r²SCAN predicts that As3CSc8Se4 in R-3m has a states at the Fermi level of 0.39 per eV per atom.
r²SCAN predicts that MgGa5 in Cmmm has a states at the Fermi level of 0.36 per eV per atom.
r²SCAN gives C14 Os2Pu a states at the Fermi level of 1.23 per eV per atom.
r²SCAN gives BNbOs in Pbam a states at the Fermi level of 0.33 per eV per atom.
r²SCAN gives FeMn2Pt5 in Cmmm a states at the Fermi level of 0.42 per eV per atom.
r²SCAN predicts that Hf2PdPt in Pmn2_1 has a states at the Fermi level of 0.60 per eV per atom.
r²SCAN gives V2Mn3Si in Cmmm a states at the Fermi level of 0.33 per eV per atom.
r²SCAN predicts that PtTe2Ti6 in P-62m has a states at the Fermi level of 0.61 per eV per atom.
r²SCAN predicts that AsFe5 in Cmmm has a states at the Fermi level of 0.66 per eV per atom.
r²SCAN predicts that K8O8Rh3 in C2/m has a states at the Fermi level of 0.64 per eV per atom.
r²SCAN predicts that AlSi2Y6 in Immm has a states at the Fermi level of 0.61 per eV per atom.
r²SCAN predicts that Au2CdCe in Fm-3m has a states at the Fermi level of 0.86 per eV per atom.